Calculations on SrCaDySbO6 [F-43m] with GGA-PBE yield a ΔEf of -2.53 eV/atom.
Calculations on Pb2TeS [R-3m] with HSE06 yield a computed band gap of 1.07 eV.
With PBE+U, we obtain for W2MoO9 [No. 65] (remark: doubtful) a CBM effective mass of 0.25 m_0.
With GGA-PBE, we obtain for TiSiC2 [No. 186] (+3% axial strain in the [0001] direction) an elastic strain energy of 10.01 meV/atom and an axial stress under uniaxial loading (tensile positive) of 9.215 GPa.